Calculated properties

With ωB97M-V//r2SCAN+rVV10, we obtain for the reaction Si(HCOO)3* + HCOOH(g) → Si(HCOO)4* + H* (on O) at a top Si atom (originally bonded to 4 O) on amorphous SiO2 with 1.4 free OH per nm² (1.45 nm² cell) (remark: not checked against measurements; a state is an ion pair, not a neutral adsorbed molecule; a state may be metastable; another Si also takes a fifth neighbour, which the equation doesn't show; one patch of a glass that a learned potential made; the site is in a strained three-membered ring; the surface is metastable, as it has a lower form) a reaction energy ΔE for taking up the ligand of -0.78 eV.